crystal, space group, system, method, remark, "vacancy–solute binding energy, positive for attraction [eV]"
Ti2N, P42/mnm, "Au migration by the vacancy mechanism, on Ti's site, paired with a vacancy of Ti", RPBE on r2SCAN geometries, not checked against measurements; the host rearranges differently round the pair and the lone vacancy, 1.38
HfN, #225, "silicon diffusing by the vacancy mechanism, substitutional on the N site, paired with V_N", r²SCAN, not checked against measurements, 0.21
NiAl, #221, "molybdenum diffusing by the vacancy mechanism, substitutional on the Ni site, paired with V_Ni", RPBE on r2SCAN geometries, not checked against measurements, 0.10
NiSi, #62, "ruthenium diffusing by the vacancy mechanism, Ni sublattice, paired with V_Ni, lattice parameters b < a < c", optB86b-vdW on r2SCAN geometries, not checked against measurements, 0.06
Nb4N3, I4/mmm, "W migration by the vacancy mechanism, on Nb's site, paired with a vacancy of Nb", r²SCAN, not checked against measurements, 0.13
Mo2N, I41/amd, "Ru migration by the vacancy mechanism, on Mo's site, paired with a vacancy of Mo", RPBE on r2SCAN geometries, "not checked against measurements; the host's order may not be its lowest; the perfect host can distort, which makes this less sure; the ideal crystal is unstable in this method; may not be converged with the cell's size; the host rearranges differently round the pair and the lone vacancy", 0.32
Al3Sc, #221, "germanium diffusing by the vacancy mechanism, substitutional on the Al site, paired with V_Al", PBEsol on r2SCAN geometries, not checked against measurements, 0.24
TiN, Fm-3m, "Ag migration by the vacancy mechanism, on Ti's site, paired with a vacancy of Ti", RPBE on r2SCAN geometries, not checked against measurements, 0.04
RuAl, #221, "copper diffusing by the vacancy mechanism, substitutional on the Al site, paired with V_Al", optB86b-vdW on r2SCAN geometries, not checked against measurements; a structure wasn't relaxed in its final electronic state; the vacancy wasn't relaxed in its final electronic state, 0.19
Ti5Si3, #193, "tungsten diffusing by the vacancy mechanism, substitutional on the Ti site, paired with V_Ti", r²SCAN, not checked against measurements, 0.05
WSi2, #139, "gold diffusing by the vacancy mechanism, substitutional on the W site, paired with V_W", RPBE on r2SCAN geometries, not checked against measurements; may not be converged with the cell's size, 0.41
TiSi2, #70, "cobalt diffusing by the vacancy mechanism, replacing titanium, with a titanium-site vacancy as its partner, axes labelled in order of increasing length a, b, c", optB86b-vdW on r2SCAN geometries, not checked against measurements; a structure wasn't relaxed in its final electronic state, 0.43
ZrN, Fm-3m, "Ni migration by the vacancy mechanism, on N's site, paired with a vacancy of N", optB86b-vdW on r2SCAN geometries, not checked against measurements, 0.05
WC, #187, "nickel diffusing by the vacancy mechanism, substitutional on the C site, paired with V_C", r²SCAN, not checked against measurements, 0.34
TaSi2, P6222, "Mg migration by the vacancy mechanism, on Si's site, paired with a vacancy of Si", r²SCAN, not checked against measurements, 0.08
CuAl2, #140, "tin diffusing by the vacancy mechanism, substitutional on the Al site, paired with V_Al", optB86b-vdW on r2SCAN geometries, not checked against measurements, 0.27